compound	symmetry	case	theory	remark	result
N_O in amorphous In-Ga-Zn-O (In:Ga:Zn = 2:3:1)	-	site-averaged, E<sub>F</sub> at the CBM, relative to ½N<sub>2</sub> and ½O<sub>2</sub>	DFT-HSE06	a learned potential made the glass; not checked against measurements, and a related check on crystals missed; a single hole may be bound too weakly	E<sub>f</sub> (q = 0) 4.74 eV
bare amorphous Al<sub>2</sub>O<sub>3</sub> surface	-	(dimethylamino)trimethylsilane adsorbed, in-plane cell area 1.11 nm²	ωB97M-V//r2SCAN+rVV10	not checked against measurements; one patch of a glass that a learned potential made	E<sub>ads</sub> of the molecule (negative = bound) -1.99 eV
gas-phase dissociation SnH2(NHMe2) → SnH(NHMe2) + H	-	-	ωB97M-V//ωB97X-D3(BJ)	not checked against measurements	bond dissociation energy D_0 2.79 eV
Si<sub>0.5</sub>Ge<sub>0.5</sub>(100) 2×1 with a single F bonded to each dimer atom	-	etch step (*Ge)(*Si)SiF2 + F(g) → (*Si)SiF3 + *Ge• (F• breaking the Si-Ge back bond, from the Si side; once the site has reacted with 1 F2), starting site geometry: one Si bound to F (1.59 Å), F (1.59 Å), Si (2.34 Å) and Ge (2.38 Å), cell area: 1.22 nm²	HSE06-D3(BJ)//r2SCAN+rVV10 with a CCSD(T) cluster correction	not checked against measurements; its electronic state is in doubt; one random arrangement of the alloy	reaction energy relative to the separated reactants -3.96 eV
hydroxylated monoclinic HfO<sub>2</sub> (001) facet with 7.6 μ-OH groups per nm²	-	surface Hf atom (bonded to 6 O, and to Cl of the adsorbate; 1.1 Å below the adsorbate-free surface's top heavy atom) beside the adsorbed product of the step O-H* + HfCl4 → O-HfCl3* + HCl, adsorbed at an areal density of 0.95/nm²	PBEsol ΔSCF on r2SCAN+rVV10 geometries	its lab check passed, but had no case like this; the product may have lower forms; less sure for a transition metal in a compound	Hf 4f7/2 core-level shift with respect to the substrate line -0.03 eV
amorphous SiO<sub>2</sub> with 4.1×10¹⁴ OH/cm²	-	reaction O-H* + Mo(cht)(CO)3 → O-Mo(CO)3(cht·H)* (Mo(cht)(CO)3 = tricarbonyl(cycloheptatriene)molybdenum) at a full inhibitor layer of bis(dimethylamino)dimethylsilane (bound by SiMe2(NMe2)2 + H* → SiC4H12N* + C2H7N; 2.1 per nm²), less one molecule per cell,, 1.45 nm² supercell, gas pressure 10 Pa	transition-state theory on optB88-vdW//r2SCAN+rVV10	not checked against measurements; a lower path may exist; one patch of a glass that a learned potential made; the product can fall back, so it assumes a further step that takes 1 s; the reference layer relaxed to a lower form; the slab has a lower form; with estimated vibrations	base-10 logarithm of the per-site net rate in s⁻¹ at 150 °C, assuming no competing reactions -9.8; base-10 logarithm of the per-site net rate in s⁻¹ at 250 °C, assuming no competing reactions -10.6; base-10 logarithm of the per-site net rate in s⁻¹ at 350 °C, assuming no competing reactions -11.2
the gas-phase dissociation TiMeCl2 → TiMeCl + Cl	-	-	r2SCAN-D4//ωB97X-D3(BJ)	not checked against measurements	bond dissociation energy D_0 4.93 eV
solid V(NMe2)4	-	4 formula units per primitive cell of the P-1 molecular crystal	rev-vdW-DF2	-	average V-N bond distance 1.877 Å; min. intermol. N-H dist. 2.52 Å; min. intermol. C-H dist. 2.78 Å; min. intermol. H-H dist. 2.25 Å
decomposition of adsorbed Ir(acac)(CO)<sub>2</sub> to adsorbed Ir(CO)<sub>2</sub> and adsorbed acetylacetonate on the (211) surface of iridium	-	acac: acetylacetonate	optB88-vdW//rev-vdW-DF2	the same calculation in rev-vdW-DF2 missed its lab check; the barrier may be too low, as DFT didn't follow the whole path	forward barrier E<sub>a</sub>,fwd, referenced to the adsorbed reactant 0.04 eV; transition-state energy referenced to the vapor-phase reactant -4.21 eV
the reaction CH3OH* → CH2OH* + H* on Mo(110) precovered with 2.3 (Cp) per nm²	-	1.75 nm² cell	r2SCAN+rVV10//rev-vdW-DF2	the same calculation in rev-vdW-DF2 missed its lab check on clean surfaces' barriers; the clean surface's cell may differ in width	transition-state energy relative to that on the clean surface, both referenced to the gas phase 0.17 eV
subsurface interstitial N under the Si-terminated C54-TiSi2(111) surface	-	axes a < b < c, 1.5 N atoms/nm², most stable site up to 2.15 Å deep	rev-vdW-DF2	the clean surface is partly reconstructed	Δr<sub>max</sub> (host atoms) 0.86 Å; strain energy in the host matrix 1.17 eV
gaseous CH3CCN(CH3)CH3	-	10 Pa partial pressure, N<sub>2</sub> buffer gas at 100 Pa	unimolecular rate theory on PBE0-D3(BJ)	the same calculation in ωB97M-V missed its lab check on main-group rates; faster routes may be missing	log10 of an upper bound on the total one-step unimolecular decomposition rate in s⁻¹ at 100 °C -17.0; log10 of an upper bound on the total one-step unimolecular decomposition rate in s⁻¹ at 200 °C -9.3; log10 of an upper bound on the total one-step unimolecular decomposition rate in s⁻¹ at 300 °C -4.4; log10 of an upper bound on the total one-step unimolecular decomposition rate in s⁻¹ at 400 °C -0.9; temperature at which the maximum estimate of the total one-step unimolecular dissociation rate reaches 0.01 s⁻¹ 365 °C
SiHI<sub>3</sub>* → SiI<sub>3</sub>* + H* on the Si-terminated NbSi<sub>2</sub>(10-12) surface	-	-	r2SCAN+rVV10//rev-vdW-DF2	the same calculation in rev-vdW-DF2 missed its lab check; the path may rise further; only an estimate, as no saddle converged	transition-state energy referenced to the vapor-phase reactant -1.32 eV
gas-phase dissociation ScH(NHMe)2 → ScH(NHMe) + NHMe	-	-	PBE0-D3(BJ)//ωB97X-D3(BJ)	not checked against measurements	bond dissociation energy D_0 3.95 eV
gas-phase ion-pair formation e⁻ + V(OiPr)2 → V(OiPr)⁺ + OiPr⁻ + e⁻	-	-	B2GP-PLYP-D3(BJ)//ωB97X-D3(BJ)	not checked against measurements	thermochemical reaction threshold ΔE(0 K) 9.46 eV
amorphous In<sub>2</sub>O<sub>3</sub> (a-In<sub>2</sub>O<sub>3</sub>)	-	In atom (neighbours O at 2.08, 2.17, 2.24, 2.30 and 2.62 Å; H at 1.81 Å; nearest metal In at 3.21 Å; 1.81 Å from the defect) at an O vacancy holding one H (charge +1; as H on metal; the missing O was bonded to 4 In; nearest metals In at 2.0 Å, In at 2.5 Å, In at 2.6 Å, In at 3.0 Å and In at 3.7 Å)	LAK on r2SCAN geometries	such values missed their lab check, which had only other elements; a learned potential made the glass	QCC C_Q for In-115 268 MHz; EFG asymmetry parameter η 0.68
monoclinic InGaZnO<sub>4</sub>	P2/m, monoclinic	V<sub>In</sub>-H<sub>i</sub> complex, Ga and Zn ordered in rows, charge -1, spin 1/2, on the In site with 6 O at a mean 2.19 Å, about Cs symmetry, nucleus: Zn with 5 O at 1.97 to 2.20 Å, 2.02 Å from the atom with the most spin	DFT-HSE06	the isotropic part lacks core polarization	⁶⁷Zn A-tensor principal value closest to zero -13.6 MHz; ⁶⁷Zn HFC tensor eigenvalue of intermediate magnitude -19.3 MHz; largest-magnitude principal value of the ⁶⁷Zn hyperfine tensor -19.8 MHz
AlAs	-	I<sub>As</sub> defect	DD-RSH-CAM	a charge may not be stable	zero-phonon line (ZPL) for hole capture at q = +1 1.77 eV; lattice reorganization energy λ (h⁺ capture, initial q = +1) 0.55 eV; avg. phonon energy (h⁺ capture at q = +1) 24 meV; lower-bound estimate of the Huang–Rhys parameter S for hole trapping in charge state +1 22.7; classical nonradiative hole-trapping barrier (defect charge +1 before capture) 0.68 eV; PL peak position for radiative hole capture by the +1 charge state 1.22 eV
bare W(110) surface	-	ordered monolayer of the carboxylic acid C12H24O3 (R-COOH → RCOO* + ½ H2, R = 11-hydroxyundecyl), Γ = 3.54 molecules nm⁻², 1/cell	BEEF-vdW on rev-vdW-DF2 geometries	not checked against measurements	bare-substrate work function 5.06 eV
non-crystalline ZrO<sub>2</sub>	-	one H2O molecule, at rest in the deepest energy well of a single cell, centered 2.12 Å from the closest atom of the undisturbed matrix, with a closest contact of 1.31 Å between H and O	r2SCAN+rVV10	a learned potential made the glass; bonds of the glass change; for the intact gas, which may also react with the glass	guest harm. vib. freq. (7th highest, glass fixed) 470 cm^-1; guest harm. vib. freq. (8th highest, glass fixed) 340 cm^-1; guest harm. vib. freq. (9th highest, glass fixed) 250 cm^-1
V_O near the a-HfO<sub>2</sub>/a-InGaZnO<sub>4</sub> interface	-	2.4 Å deep in a-InGaZnO<sub>4</sub>, measured from interface 1	TASK	one site in one model; a metastable level in HSE06; the glass itself may hold the carrier; includes a wider rearrangement of the stack; the same calculation in HSE06 missed its lab check	+1/0 trap level above the valence band edge of amorphous InGaZnO<sub>4</sub> 1.57 eV
gas-phase reaction SiH3(NHtBu) → SiH3(NH2) + Me2C=CH2	-	-	ωB97M(2)//PBE0-D3(BJ)	not checked against measurements	ΔH<sub>rxn</sub> at 298 K 65.4 kJ/mol
HfZrO4	Pc	F on O's site next to N on O's site, polar orthorhombic phase, Hf and Zr in alternate (001) planes, charge +2, on the O site with 2 Hf at 2.04 to 2.13 Å and 1 Zr at 2.17 Å and the O site with 2 Zr at 2.04 to 2.16 Å and 1 Hf at 2.13 Å, atom: F with 2 Hf at 2.15 to 2.23 Å, 1 Zr at 2.38 Å and 4 O at 2.51 to 2.71 Å, part of the defect	r2SCAN ΔSCF	such values missed their lab check, which had only other elements	F 1s binding energy minus that of fluorine substituting for oxygen in charge state +1 -0.02 eV; initial-state F 1s binding-energy shift with respect to the F_O defect with charge +1 -0.02 eV; final-state component of the F 1s CLS (vs. F_O with q = +1) 0.00 eV
gas-phase ligand-exchange reaction TaF<sub>5</sub> + SiH<sub>2</sub>Cl<sub>2</sub> → TaClF<sub>4</sub> + SiH<sub>2</sub>ClF	-	-	PBE0-D3(BJ)//ωB97X-D3(BJ)	not checked against measurements	Δ<sub>r</sub>H(298 K) -11.5 kJ/mol